Computed values

[optB88-vdW] NaFeSn2O6 (space group C2/c, no. 15) (remark: not the ground state; doubtful: it includes the strain energy of another functional's geometry): formation energy = -1.59 eV/atom
[GGA-PBEsol] HfTi3Si4 (space group Pm), +1% biaxial strain in the (001) plane: unit-cell parameter a = 5.085 angstrom, lattice parameter b = 3.690 angstrom, unit-cell edge length c = 6.507 angstrom, ρ = 5.908 g/cm³, ⟨dNN⟩ = 2.506 angstrom, minimum distance from Ti to its nearest neighbors = 2.553 angstrom
[LDA] 4H-tin disulfide: electron effective mass = 0.37 m_0
[GGA-PBEsol] ordered ZnS0.5Se0.5 (space group R-3m, no. 166): mean atomic volume = 17.1 Å^3/atom
[GFN1-xTB (tight binding)] ordered GaP0.75As0.25 (space group I-42m, no. 121): elastic stiffness c44 = 45.45 GPa, Poisson's ratio (Voigt–Reuss–Hill average) = 0.270, Vickers hardness HV from an empirical formula = 5.417 GPa, polycrystalline longitudinal sound velocity = 5.292 km s⁻¹, transverse acoustic velocity vT in polycrystalline form = 2.971 km s⁻¹, θD^el = 347.1 K
[GGA-PBEsol] HfWO5 (space group I4mm): minimum optical phonon frequency ω_min at the Γ point (imaginary modes negative) = -168.0 cm⁻¹
[LDA] CdI2-type nickel ditelluride, -2% biaxial strain in the (0001) plane: minimum optical phonon frequency ω_min at the Γ point (imaginary modes negative) = 93.62 cm⁻¹
[vdW-DF-cx] K3LaI6 (space group Fm-3m, no. 225), on the lattice of K3LaBr6 (remark: doubtful): direction-averaged hole mass mh (harmonic mean) = 0.972 m_0
[SevenNet-l3i5 (machine-learned potential)] Li2TaNbO6 (space group C2, no. 5): minimum optical phonon frequency ω_min at the Γ point (imaginary modes negative) = 60.57 cm⁻¹
[GGA-PBEsol] Ga3Al3P5As (space group P3m1, no. 156), +0.5% biaxial strain in the (0001) plane: direction-averaged hole mass mh (harmonic mean) = 0.330 m_0, E(ε) − E(0) = 0.540 meV per atom, avg. in-plane stress (+ = tension) = 0.930 GPa
[AM05] Sr2TiRuO6 (space group I4/m), -0.8% biaxial strain in the (001) plane: density of states within about 0.2 eV of the Fermi energy = 0.341 states/eV per atom, spin polarization around the Fermi energy = -28.00 %, largest on-site spin moment = 1.269 μB
[GGA-PBEsol] VNbO4 (space group Imm2, no. 44): magnetic moment per atom = 0.33 μB per atom
[HSE06@PBE] TaNbO5 (space group P2/m, no. 10), +2.4% biaxial strain in the (001) plane, other dimensions held: theoretical minimum direct band gap = 4.506 eV
[GGA-PBE] YInGa2O6 (space group Cm), -2.4% uniaxial strain along [100]: mean atomic volume = 12.6 Å^3/atom
[GGA-PBE] Pb3Ti2SnO9 (space group Pm): unit-cell parameter a = 6.247 angstrom, lattice parameter b = 3.863 angstrom, unit-cell edge length c = 9.144 angstrom, ρ = 7.419 g/cm³, ⟨dNN⟩ = 2.026 angstrom, angle β between the conventional lattice vectors a and c = 96.22 deg
[rev-vdW-DF2] WTiSe4 (space group P-6m2, no. 187): mean atomic volume = 21.2 Å^3/atom
[GGA-PBE] tantalum pentoxide (space group Pbam, no. 55), +2.25% shear strain between [010] and [100]: electron effective mass = 0.71 m_0
[r²SCAN] Fe3Co (space group R-3m, no. 166): density of states within about 0.2 eV of the Fermi energy = 0.309 states/eV per atom, average Fermi velocity = 6.287 10⁵ m/s, spin polarization around the Fermi energy = -23.23 %, largest on-site spin moment = 2.603 μB
[MACE-MPA-0+D3(BJ) (machine-learned potential)] InGa2Al2N5 (space group R3m, no. 160), +1.5% uniaxial strain along [1-100]: mean atomic volume = 11.8 Å^3/atom
[GGA-PBEsol] Cs2Ca2Cl5Br (space group Cmmm, no. 65): electron effective mass = 0.37 m_0
[GGA-PBEsol] LuBr2 (space group Fm-3m, no. 225): formation energy = -1.37 eV/atom
[HSE06@PBE] BiSb3Se4Te2 (space group Pm, no. 6), +2.4% biaxial strain in the (001) plane, other dimensions held: theoretical minimum direct band gap = 0.674 eV
[LDA] indium (space group Fm-3m, no. 225): density of states within about 0.2 eV of the Fermi energy = 0.441 states/eV per atom, average Fermi velocity = 14.82 10⁵ m/s
[HSE06@PBE] Zr2N2ClBr (space group Pmm2, no. 25), +0.8% biaxial strain in the (001) plane: theoretical minimum direct band gap = 3.041 eV